Calculated properties

WC predicts that Ga₃NP₂ (No. 156) (remark: doubtful: it includes the strain energy of another functional's geometry) has a ΔE_f of -0.24 eV atom⁻¹. PBE predicts that SnNiNd (No. 62) has a ΔE_f of -0.63 eV atom⁻¹.